First-principles data

crystal  symmetry  case  functional  remark  result
ordinary bond between two Ge atoms near the GeO₂/Ge(001) boundary in model 2  -  0.3 Å into the Ge from interface 1, at a site bonded to 3 Ge + 1 O, Fermi level at the VBM of Ge  HISS  one site in one model; not checked against measurements  formation energy from the neutral site as built, charge +2 1.80 eV; formation energy from the neutral site as built, charge 0 0.00 eV
iodine transfer from cyclo[CH(SiI₃)CHCHCHCH]* to the mixed Mo–Si-terminated tetragonal MoSi₂(110) surface, giving cyclo[CH(SiI₂)CHCHCHCH]* + I*  -  -  r²SCAN+rVV10//rev-vdW-DF2  the same calculation in rev-vdW-DF2 missed its lab check; an earlier saddle may be higher  reaction barrier measured from the adsorbed reactant 0.23 eV; energy of the activated complex relative to the reactant in the gas phase -2.66 eV
OH-terminated m-ZrO₂(1̄11) (4.5 bridging OH nm⁻²)  -  surface Zr atom (bonded to 6 O, and to O of the adsorbate; 1.3 Å below the adsorbate-free surface's top heavy atom) beside intact adsorbed H2O2, 0.75 nm⁻² coverage  r²SCAN ΔSCF on r²SCAN+rVV10 geometries  its lab check passed, but had no case like this; at best metastable, as a reacted form is lower; a bond of the surface opens; less sure for a transition metal in a compound  binding energy offset of the zirconium 3d5/2 photoemission peak from the substrate's own peak 0.32 eV; initial-state component of the Zr 3d5/2 binding energy shift with respect to the substrate line 0.22 eV; Zr 3d5/2 XPS shift due to final-state effects, measured from the substrate's own peak 0.10 eV
the gas-phase oxidative addition Ir(C2H4)(acac) + SiH2Cl2 → Ir(SiH2Cl)(C2H4)(acac)Cl  -  acac: acetylacetonate  ωB97X-D3(BJ)  -  interatomic distance of the former Si–Cl bond in the product 2.83 Å; Mayer bond order of the broken Si-Cl bond in the product 0.21; distance between the newly bonded Ir and Si atoms in the product 2.28 Å; Mayer bond order of the new Ir-Si bond in the product 0.98; distance between the newly bonded Ir and Cl atoms in the product 2.32 Å; Mayer bond order of the new Ir-Cl bond in the product 0.77
IrO₂  P4₂/mnm  rutile-type, pulled along [110] with all other stress components at zero  DFT (r2SCAN)  past the first instability in r2SCAN  strain perpendicular to both the pulling direction and [001] at 15% axial extension -0.3 %; strain perpendicular to both the pulling direction and [001] at 16.3% axial extension -0.3 %; strain perpendicular to both the pulling direction and [001] at 17.5% axial extension -0.3 %; strain perpendicular to both the pulling direction and [001] at 18.8% axial extension -0.3 %; strain perpendicular to both the pulling direction and [001] at 20% axial extension -0.4 %
TiSi  Pnma  Al diffusion via vacancies, substituting for Si, with an Si vacancy partner, cell setting b < c < a, rich conditions bounded by the elemental phases or by spontaneous vacancy formation, other compounds neglected  DFT (r2SCAN)  this method missed its lab check; diffusion in real samples may be far faster  activation energy of diffusion with equilibrium vacancies, Ti-rich 4.30 eV; activation energy of diffusion with equilibrium vacancies, Si-rich 5.91 eV
biaxially strained H-covered Si(001)-(2×1), ε = −1.5%  -  reaction H* + H* → H2(g) (recombinative desorption; both atoms leave one Si atom) with both atoms from the first of two neighbouring top atoms that aren't dimerised (SiH-H and SiH-H), lateral cell area of 2.29 nm²  ωB97M-V//r²SCAN+rVV10  r2SCAN+rVV10 missed its lab check on barriers; a higher saddle may lie on the way; includes a rearrangement after desorption  Ea,overall incl. desorption (largest energy increase from any state to a later one) 2.04 eV
amorphous indium zinc oxide with an atomic In:Zn ratio of 2:1  -  metal atom (of those within 4 Å) whose 1s level changes most at an O vacancy (charge +2)  r²SCAN ΔSCF  not checked against measurements; a learned potential made the glass; some sites aren't minima in HSE06; some sites include a lasting rearrangement of the glass  1σ spread of the In 3d core-level binding-energy shift over 24 sites where that atom is In 0.22 eV
bixbyite In₂O₃  -  Ga–vacancy defect pair (Ga_In–V_In), In sites with 6 O ligands, mean bond length 2.19 Å, and 6 O ligands, mean bond length 2.19 Å, net spin moment 1 μB when the charge is 0 and 0 μB when it is -1  DD-r²SCAN  -  acceptor level (0/-) above Ev 2.67 eV; acceptor level (0/-) below Ec 0.85 eV
ZrSi₂  Cmcm  Sbᵢ diffusion, with b the longest axis and c the shortest  RPBE on r²SCAN geometries  not checked against measurements  activation energy for migration within the (010) plane 2.04 eV; upper bound on the migration barrier for three-dimensional diffusion 3.26 eV; solution energy at the highest saddle point, relative to bulk Sb 6.12 eV
AlNi  Pm3̄m  atomic C adsorbate on the (110)-oriented surface, unreconstructed vicinal (5 4 1̄) surface, steps along [11̄1], 10.5 Å terraces, one C per 9.9 Å of step, C at the step bonded to 1 step-edge Ni, 1 terrace Ni, 1 step-foot Ni and 1 step-foot Al  DFT (PBEsol)  -  height relative to the unrelaxed step edge -0.74 Å; lateral distance from the unrelaxed step edge (positive towards the lower terrace) 1.93 Å; nearest C–Ni separation 1.85 Å
W(110) bearing 0.9 terrace F per nm²  -  etch step *WO2F + *F → WO2F2(g) (the W is an adatom, and takes F from the terrace), A = 1.13 nm² per surface cell  rev-vdW-DF2//r²SCAN+rVV10  not checked against measurements  reaction energy with the adsorbed products as the final state -0.04 eV; desorption energy (E_des) of the gas-phase product 3.85 eV